Computed values

Q: What does DD-PBE0 on HSE06 geometries give for substitutional Ti on the Hf site neighboring substitutional F on the O site in monoclinic HfO2 in P2_1/c, #14 (charge -1, spin 1, on the O site with 3 Hf at a mean 2.08 Å, about C1 symmetry, nucleus: Hf with 7 O at 2.07 to 2.27 Å, 3.31 Å from the atom with the most spin) (remark: hardly checked against measurements for such a metal; the isotropic part lacks core polarization)?
A: The isotropic ¹⁷⁷Hf hyperfine coupling a is 3.04 MHz and the axial ¹⁷⁷Hf hyperfine coupling b (A∥ = a + 2b) is -0.05 MHz.